DFT results

Crystal & Theory & Remark & Single-step enthalpy barrier at 298 K [kJ mol⁻¹] \\
\hline
gas-phase reaction Si(vinyl)(NMe2)3 → SiH(NMe2)3 + C2H2 & r2SCAN-D4//PBE0-D3(BJ) & not checked against measurements & 347.1 \\